DFT results

1. YZr (Pm-3m, #221): PBE magnetic moment 0.00 μB per atom
2. Bi3(C2O4)2Cl5 (P1, #1): r2SCAN+D4 magnetic moment 0.00 μB per atom
3. MgPt2Bi (Fm-3m, #225): r2SCAN magnetic moment 0.00 μB per atom
4. V2SiO6 (Fdd2): r2SCAN+U magnetic moment 0.00 μB per atom
5. K2NaVO4 (I-4, #82): r2SCAN magnetic moment 0.00 μB per atom
6. Sr2CuTaO6 (I4/m, #87): r2SCAN magnetic moment 0.00 μB per atom
7. LaRh4P12 (Im-3, #204): r2SCAN magnetic moment 0.00 μB per atom
8. CaMgFeH6 (P-3m1, #164): PBE magnetic moment 0.00 μB per atom
9. RbKLaSbO5 (P4/nmm, #129): r2SCAN magnetic moment 0.00 μB per atom
10. Mn4Fe3ZnC2 (R-3m, #166): r2SCAN magnetic moment 0.00 μB per atom
11. TiFeCo4Si2 (I4_1/amd, #141): r2SCAN magnetic moment 1.00 μB per atom
12. L21 Pd2MnAl: r2SCAN (remark: the magnetic order is undecided) magnetic moment 1.09 μB per atom
13. ZrIr3B4 (P6_3/m, #176): PBE magnetic moment 0.00 μB per atom
14. BiGaO3 (P4mm, #99): r2SCAN magnetic moment 0.00 μB per atom
15. KBa2CrTe5 (Cmcm, #63): r2SCAN+rVV10 (remark: the magnetic order is undecided) magnetic moment 0.32 μB per atom
16. KLi2CuSe2 (P4/nmm, #129): r2SCAN magnetic moment 0.00 μB per atom
17. LuSbO4 (P2/c, #13): r2SCAN+rVV10 magnetic moment 0.00 μB per atom
18. MoI2Cl (Amm2, #38): r2SCAN+rVV10 magnetic moment 0.00 μB per atom
19. Hf2CS2 (P-3m1, #164): r2SCAN magnetic moment 0.00 μB per atom
20. LiGaSi (P6_3mc, #186): r2SCAN magnetic moment 0.00 μB per atom
21. Na2Ni3MnO8 (C2/m): r2SCAN magnetic moment 0.36 μB per atom
22. Rb4Ti3Si4O16 (R3m): r2SCAN magnetic moment 0.00 μB per atom
23. Co2Ni2Be3Si3 (P-3m1, #164): r2SCAN magnetic moment 0.00 μB per atom
24. MgGe5As2 (P-4m2, #115): rev-vdW-DF2 magnetic moment 0.00 μB per atom